the reaction SiH3CH3* → CH3* + SiH3* on Si-terminated CoSi2(111) precovered with 2.7 Me-amd per nm² (1.49 nm² cell, Me-amd: N,N'-dimethylacetamidinate) was studied in RPBE//rev-vdW-DF2 (remark: the layer rearranges into a lower form than its reference; the layer has a lower arrangement that the search missed; counts from the reactant's rearranged layer; the top may be too high, as its layer is in a higher form than the reactant's; the barrier may be too low, as DFT didn't follow the whole path; the reactant is unbound in this method, so this means little), where its E_a from the adsorbed reactant equals 2.34 eV. An O atom (bonded to 2 Ga and 1 Zn; 3.66 Å from the defect) at interstitial H (charge -1; as H on metal; nearest metals Zn at 1.6 Å, Zn at 1.7 Å, Zn at 2.8 Å, Ga at 3.0 Å and Zn at 3.1 Å) in Ga-Zn-O in the amorphous phase (Ga:Zn at. ratio 2:1) was studied in LAK on r²SCAN geometries (remark: such values missed their lab check; a learned potential made the glass; usually not the lowest form at this charge), where its C_Q(¹⁷O) equals 5.23 MHz. Within PBEsol ΔSCF on r²SCAN+rVV10 geometries, an O atom (in C3CoNO4; bonded to N) of reacted Co(CO)3(NO) (split into C2CoNO3 (on Ir) and CO (on Ir and O)) on Ir(111) slab with a p(2×2) array of O adatoms in threefold fcc positions (¼ monolayer) (coverage 0.98 × 10¹⁴ cm⁻²) (remark: its lab check passed, but had no case like this; other products may be lower) is found to have an O 1s core-level binding energy (CLBE, Fermi-level reference, aligned to one measured peak) of 531.18 eV. Within r²SCAN+rVV10, the reaction Zr(NMe2)4 → Zr(NMe2)3* + NMe2* (dissociative adsorption) on clean m-ZrO2(-111) (periodic cell with a 1.33 nm² cross section) is found to have a slab HOMO energy vs. vacuum before reaction of -6.88 eV and an E_LUMO of the slab vs. vacuum (before the step) of -2.72 eV. Within r²SCAN with HSE06 band edges, erbium incorporated on the indium sublattice in cubic InAl₃As₄ (P4̄3m) (an ordered alloy, with the pure elements as reservoirs) (remark: the guest's 4f shell is frozen; not checked against measurements) is found to have a ΔH_f (E_F = E_VBM + E_g/2) of -0.84 eV and a favored charge state for the Fermi level at the gap center of 0.00 e. An O atom (bonded to 2 In, 1 Ga and 1 Zn; 3.69 Å from the defect) at interstitial H (charge +1; as a hydroxyl; nearest metals Zn at 2.5 Å, Zn at 2.6 Å, In at 2.8 Å, In at 2.8 Å and In at 3.2 Å) in amorphous indium gallium zinc oxide with an atomic ratio of In:Ga:Zn = 2:1:2 was studied in DFT (r2SCAN) (remark: not checked against measurements; a learned potential made the glass; includes a lasting rearrangement of the glass; without the cell's charged background, about 0.2 eV higher per unit of positive charge; with the core hole its sign may differ), where its initial-state O 1s core-level shift (CLS) from the mean O binding energy in the defect-free film equals -0.13 eV and its ΔE_B(O 1s, initial state) with respect to the same site in the defect-free cell equals 0.51 eV. The reaction GaCH3(g) + H* → GaH(CH3)* (insertion in a surface bond) at a surface Ge atom next to Ge on H-covered Si(001)-2×1 (2.36 nm² cell) was studied in r²SCAN+rVV10 (remark: not checked against measurements), where its reactant adsorption energy (negative if bound) equals -0.68 eV and its ΔE from reactants at infinite separation to product equals -1.55 eV. atomic Cl on H-precovered (19.2 nm⁻²) Al-terminated θ-CuAl2(001) (simulation cell of 1.46 nm² in the surface plane) was studied in RPBE//rev-vdW-DF2 (remark: the same calculation in rev-vdW-DF2 missed its lab check on clean surfaces; the surface itself rearranges), where its adsorption energy E_ads (negative = bound) equals -3.14 eV and its ΔΔE_ads vs. clean surface (positive = weaker binding) equals 0.44 eV. Within HSE06 on r²SCAN geometries, a Ga atom (bonded to 4 O; 3.95 Å from the defect) at interstitial H (charge +1; as a hydroxyl; nearest metals Ga at 2.4 Å, Ga at 2.4 Å, Ga at 2.8 Å, Zn at 3.0 Å and Ga at 3.1 Å) in amorphous indium gallium zinc oxide with an atomic ratio of In:Ga:Zn = 1:4:1 (remark: such values missed their lab check; a learned potential made the glass) is found to have a ⁷¹Ga QCC (C_Q) of -18.7 MHz. Within CCSD(T)//ωB97X-D3(BJ), gaseous PdCp(NH2) (name: amido(cyclopentadienyl)palladium) (remark: not checked against measurements; spin-contaminated) is found to have a first vertical ionization energy of 7.60 eV and an adiabatic IE of 7.20 eV. Within r²SCAN-D4//ωB97X-D3(BJ), gaseous W(CO)5(NCMe) (name: (acetonitrile)pentacarbonyltungsten) (remark: not checked against measurements; the ion may have a lower form) is found to have an adiabatic electron affinity (anion is a weakly bound complex of fragments) of 1.18 eV. an isolated Nb adatom on Al(111) was studied in RPBE (remark: the same calculation in r2SCAN+rVV10 missed its lab check on metal adatoms; functionals disagree on its spin), where its adsorption energy relative to the free atom (negative = bound) equals -3.599 eV. Within RPBE//rev-vdW-DF2, the reaction AlH3(N(CH3)3)* → AlH3* + N(CH3)3* on Al/Cu-terminated η2-CuAl(001) (axes b < c < a) (remark: this method puts whole depositions too far uphill) is found to have a reaction energy at infinite separation of the adsorbed species of 0.21 eV. A substitutional lanthanum impurity at the hafnium site adjacent to interstitial hydrogen (La(Hf)–H(i)) in HfZrO4 (Pc, #7) (polar orthorhombic phase, Hf and Zr in alternate (001) planes, charge -1, spin 1/2, about C1 symmetry, nucleus: Zr with 7 O at 2.03 to 2.30 Å, 3.53 Å from the atom with the most spin) was studied in hybrid DFT (HSE06) (remark: not checked against measurements; this charge is never the stable one; the sign means little, as η is near 1), where its quadrupolar coupling constant of ⁹¹Zr equals 21.8 MHz and its EFG asymmetry parameter η equals 0.99. a single interstitial Rh atom in a-Zr2Al2O7 (in charge state -1, E_F = (E_VBM + E_CBM)/2, averaged over the most favourable site per cell) was studied in DFT (r2SCAN) (remark: not checked against measurements; a learned potential made the glass), where its formation energy in the Rh-rich limit (bulk Rh reference) equals 3.59 eV and its solution energy with a gas-phase Rh atom as reference equals -1.81 eV. gaseous SnMe3(SiH3) (name: trimethyl(silyl)tin) was studied in binary-encounter-Bethe (BEB) theory on Hartree-Fock orbitals with an ωB97M-V threshold (remark: this method missed its lab check), where its maximum total electron ionization cross section σ_max equals 17.4 Å². Within r²SCAN molecular dynamics, the recoil ejection of OH from the surface of hydroxylated monoclinic HfO2(-111), with 2.3 terminal OH, 2.3 bridging OH and 2.3 H2O per nm² (T = 0 K, supercell area 1.31 nm², outward normal recoil of the whole OH species, with its O atom 0.56 Å deeper than the topmost atom and 1 O–Hf bond to the surface) (remark: not checked against measurements; the fragment may still share charge with the slab where its flight was stopped; the threshold for a recoil of one of its atoms alone could be quite different) is found to have a recoil energy threshold of 7.78 eV and a ratio of the recoil energy threshold to the removal energy with atoms held fixed of 1.29. Within PBEsol on r²SCAN+rVV10 geometries, an MFM capacitor at V = 0 (film: Pca21 Hf0.5Zr0.5O2 (001), both electrodes: TiN (111) with Ti termination) (8 cation planes thick, ordered alloy, rock-salt TiN strained to fit the film, abrupt single-domain model, polarization counted from cubic fluorite, with W in place of all the outermost cations and 1 O added for each outermost cation at its top interface, at the bottom electrode) (remark: the same calculation in r2SCAN+rVV10 missed its lab check; sensitive to spin; includes any change in the interface's bonding) is found to have an electron barrier with polarization pointing away from the electrode minus that with it pointing toward the electrode of 0.62 eV. Within DFT (r2SCAN), interstitial C paired with Mn substituting for Mo in Mo (Im-3m, #229) (cell with 108 lattice sites, defect–defect distance 1.85 Å, 4 bridging host atoms, C 5-fold coordinated to Mo) is found to have a shortest C-Mo interatomic distance of 2.01 Å. Within DFT (r2SCAN), an H atom (neighbours Ga at 1.59 Å (which has 3 O), Zn at 1.84 Å (4 O); nearest O at 2.49 and 2.59 Å) at an O vacancy with one H 3.4 Å away (charge -1; as H on metal; the missing O was bonded to 2 Ga and 2 Zn; the metals nearest to the vacant site are Zn at 1.3 Å, Zn at 1.6 Å, Ga at 2.3 Å, In at 2.8 Å and Ga at 3.2 Å) in melt-quenched amorphous InGaZnO4 (quench rate 3 K/ps) (remark: such values missed their lab check, which had only other elements; a learned potential made the glass; it may ionize in a larger cell; metals trap two of the electrons, and in HSE06 such forms are almost never as stable as charge +1) is found to have a ²H quadrupole coupling constant C_Q of 0.086 MHz and an EFG asymmetry parameter η of 0.05. Within PBEsol on HSE06 geometries, a substitutional silicon impurity at the gallium site adjacent to a substitutional titanium impurity at the gallium site (SiGa–TiGa) in β-Ga2O3 (charge +1, spin 1/2, on the Ga site with 4 O at a mean 1.84 Å and the Ga site with 6 O at a mean 2.00 Å, about Cs symmetry, nucleus: Ti with 6 O at 1.96 to 2.14 Å, part of the defect and with the most spin) (remark: transition-metal guests' couplings missed their lab check; the orbital term is left out, and may be large) is found to have a dipolar hyperfine constant T for ⁴⁷Ti (A∥ = a_iso + 2T) of 11.9 MHz. Within DFT (r2SCAN), an In atom (neighbours O at 2.06, 2.07, 2.11, 2.16 and 2.33 Å; nearest metal In at 3.02 Å; 4.61 Å from the defect) at an O vacancy holding one H (charge 0; as H on metal; the missing O was bonded to 1 In, 1 Ga and 1 Zn; nearest metals Zn at 1.7 Å, Ga at 1.8 Å, In at 2.3 Å, Zn at 3.4 Å and Zn at 3.5 Å) in amorphous In-Ga-Zn oxide (In:Ga:Zn = 5:1:6) (remark: not checked against measurements; a learned potential made the glass; it may ionize in a larger cell; this method's Ga and In couplings were 30 to 70% too small in two measured radicals; the isotropic part lacks core polarization; this form is never the stable one in HSE06) is found to have an isotropic hyperfine constant A_iso of ¹¹⁵In of 62.2 MHz, a smallest-magnitude principal value of the ¹¹⁵In hyperfine tensor of 61.5 MHz, a ¹¹⁵In hyperfine interaction along the principal axis of second-strongest coupling of 61.9 MHz and a principal value of A(¹¹⁵In) with the largest magnitude of 63.2 MHz. Within PBEsol on r²SCAN geometries, sodium diffusion by exchange with a vacancy in HfC (Fm-3m, #225) (substitutional on the Hf site, paired with a Hf vacancy, chemical potentials limited by the elemental phases or spontaneous vacancy formation, competing compounds neglected) (remark: the same calculation in r2SCAN missed its lab check; a lower path may be missing; diffusion in real samples may be far faster) is found to have a diffusion activation energy at the equilibrium vacancy concentration under Hf-rich conditions of 10.94 eV and a diffusion activation energy at the equilibrium vacancy concentration under C-rich conditions of 9.72 eV. Within DFT-PBEsol, Ga/P co-substituted rutile TiO2 (1 Ga and 1 P per 16 f.u., each replacing one Ti) (energetically most favorable arrangement found, stress-free (P1), referred to the ideal rutile cell with a ≤ b) (remark: not checked against measurements; the rutile cell can't hold a distortion that may lower it) is found to have a unit cell parameter a of 4.627 Å, a b-axis length of 4.638 Å, a lattice parameter c of 2.930 Å, a V/f.u. of 31.43 Å^3 and a maximum deviation from 90° of the angles between lattice vectors of 0.8 degrees. Within r²SCAN on HSE06 geometries, Bi on Si's site next to Se on Si's site in diamond cubic Si (Fd-3m) (charge 0, spin 1/2, about C3v symmetry, nucleus: Si with 4 Si at 2.36 Å, 3.66 Å from the atom with the most spin, mean of 6 alike) (remark: probably depends on the cell's size) is found to have an integrated spin magnetization in the atom's Voronoi volume of 0.012 electrons. Within r²SCAN+rVV10 on rescaled PBEsol geometries, the {100}-microfaceted close-packed step (A step) on the (111) surface of Ni (Fm-3m, #225) (non-reconstructed (335) vicinal slab, 1 ML step height, 7.8 Å terrace width) (remark: such dipoles came out smaller than the few measured ones) is found to have a dipole moment per step-edge period μ_step (positive for a work function decrease) of 0.120 D. Within ωB97M-V//ωB97X-D3(BJ), the vapor-phase conversion of RuH2(PF3)4 and NH2 into RuH(PF3)4 and NH3 by an abstraction mechanism (remark: this method missed its lab check on transition metals' reaction enthalpies) is found to have a ΔH_rxn at 298 K of -121.8 kJ mol⁻¹, a ΔG of reaction at 100 °C and 1 bar of -122.6 kJ mol⁻¹, a ΔG of reaction at 200 °C and 1 bar of -122.6 kJ mol⁻¹, a ΔG of reaction at 300 °C and 1 bar of -122.5 kJ mol⁻¹ and a ΔG of reaction at 400 °C and 1 bar of -122.3 kJ mol⁻¹. Within ωB97M-V//ωB97X-D3(BJ), gaseous Zr(tBu)(OMe)2 (name: (tert-butyl)dimethoxozirconium) (remark: not checked against measurements) is found to have an adiabatic electron affinity of 0.24 eV. A Ga atom (bonded to 5 O at 1.85 to 2.17 Å) in In-Ga-O in the amorphous phase (In:Ga at. ratio 3:1) (defect-free, melt-quenched sample 8) was studied in LAK on r²SCAN geometries (remark: such values missed their lab check; a learned potential made the glass; the sign means little, as η is near 1), where its ⁷¹Ga QCC (C_Q) equals 14.1 MHz. One Kr atom in amorphous Zr2Al2O7 (at one cell's bottleneck, centred 0.89 Å from the nearest atom of the undisturbed glass, closest contact Kr to O 2.59 Å) was studied in r²SCAN on r²SCAN+rVV10 geometries (remark: not checked against measurements; a learned potential made the glass; bonds of the glass change; the gas only turns or shifts at the saddle; a lower path may be missing), where its permeation barrier (highest point on the lowest-barrier path through the glass, relative to the free gas) equals 6.66 eV and its E_TS − E_min for diffusion (TS: highest point of the easiest path through the glass, min: lowest-energy site) equals 2.46 eV. Within DD-PBE0, H interstitial in amorphous In-Sn-Zn-O (In:Sn:Zn = 3:1:2) (145-atom supercell, sample 2, E_F at the CBM, referenced to ½H2) (remark: a learned potential made the glass; the activation energy is too high, to judge by measurements on In-Ga-Zn oxides) is found to have a formation energy of the most stable site plus percolation barrier for migration, charge +1 of 0.01 eV. Within HSE06 on r²SCAN geometries, substitutional N on the C site at the C-core 90° Shockley partial in SiC (F-43m, #216) (Burgers vector 1/6⟨112⟩, line along ⟨110⟩, glide plane (111), core structure: glide set, with the double-period reconstruction, one defect per 12.3 Å of line) (remark: the same calculation in r2SCAN missed its lab check in Si) is found to have a defect–dislocation interaction energy, attraction counted as positive, Fermi energy 0.55 eV above the valence band edge of 0.48 eV and a defect–dislocation interaction energy, attraction counted as positive, Fermi energy 2.23 eV above the valence band edge of 1.14 eV.